atomic H adsorbed on Ir(111) precovered with 5.8 I per nm² (1.03 nm² cell) was studied in optB88-vdW//rev-vdW-DF2 (remark: the same calculation in rev-vdW-DF2 missed its lab check on clean surfaces), where its formation energy (against H2(g)) equals -0.45 eV and its change in adsorption energy from the clean surface (positive if weaker) equals 0.02 eV.

CF₃C(O)CC(CF₃)O adsorbed on the Cu(111) surface was studied in RPBE//rev-vdW-DF2 (remark: the same calculation in rev-vdW-DF2 missed its lab check), where its formation energy (against H2O(g), CH4(g), HF(g) and H2(g)) equals 12.85 eV.

Within optB88-vdW//rev-vdW-DF2, Co(tmeda) adsorbed on Si-terminated CoSi2(111) precovered with 2.7 Co per nm² (1.12 nm² cell, tmeda: tetramethylethylenediamine) (remark: the same calculation in rev-vdW-DF2 missed its lab check on clean surfaces) is found to have a formation energy (against Co(s), CH4(g), NH3(g) and H2(g)) of 3.39 eV and a change in adsorption energy from the clean surface (positive if weaker) of -0.26 eV.

Cl interstitial in amorphous In-Ga-Zn-O (In:Ga:Zn = 1:1:2) (where at net charge -1 it sits as a chloride ion forming 2.25 Å, 2.37 Å and 2.55 Å Cl–Zn bonds, electron chemical potential at the CBM, referred to (1/2)Cl₂) was studied in DD-PBE0 (remark: a learned potential made the glass; not checked against measurements; one site in one model), where its formation energy (charge -1) equals -1.14 eV.